Simulation summary

[r²SCAN] amorphous Al0.59Si0.16Ba0.14Sc0.11O1.51 (remark: a learned potential made the glass): static relative permittivity = 8.89
[r²SCAN] amorphous silicon magnesium boron calcium oxynitride (Si0.54Mg0.27B0.1Ca0.09O1.098N0.328) (remark: a learned potential made the glass): static relative permittivity = 7.72
[r²SCAN] amorphous In0.65Si0.3Zn0.05O1.63 (remark: a learned potential made the glass): static relative permittivity = 12.5
[r²SCAN] amorphous Al62Ge20Si18 oxide (remark: a learned potential made the glass): static relative permittivity = 8.04
[r²SCAN] 56.7Al2O3·33.3SiO2·10Lu2O3 glass (remark: a learned potential made the glass): static relative permittivity = 8.04
[r²SCAN] amorphous zinc tin oxide (Sn/(Zn+Sn) = 0.41) (remark: a learned potential made the glass): static relative permittivity = 14.6
[r²SCAN] amorphous Zn0.19Te0.81Ox (remark: a learned potential made the glass): static relative permittivity = 23.5
[r²SCAN] amorphous Al0.73B0.11Si0.08Ti0.08O1.58 (remark: a learned potential made the glass): static relative permittivity = 7.95
[r²SCAN] amorphous In64Hf19Si17 oxide (remark: a learned potential made the glass): static relative permittivity = 15.7
[r²SCAN] amorphous Hf0.52Y0.24Ta0.13Ti0.11O1.94 (remark: a learned potential made the glass): static relative permittivity = 19.0
[r²SCAN] amorphous silicon calcium oxynitride (Si0.77Ca0.23O0.294N0.984) (remark: a learned potential made the glass): static relative permittivity = 10.5
[r²SCAN] amorphous TiSiOx (Ti:Si = 90:10) (remark: a learned potential made the glass): static relative permittivity = 28.8
[r²SCAN] amorphous Si60P30Al10 oxide (remark: a learned potential made the glass): static relative permittivity = 4.08
[r²SCAN] amorphous Hf0.63Zr0.3Mg0.07O1.93 (remark: a learned potential made the glass): static relative permittivity = 19.6
[r²SCAN] amorphous Hf45Y31Zr24 oxynitride with 50% N (remark: a learned potential made the glass): static relative permittivity = 24.8
[r²SCAN] amorphous Zr0.67Si0.24La0.09O1.96 (remark: a learned potential made the glass): static relative permittivity = 18.1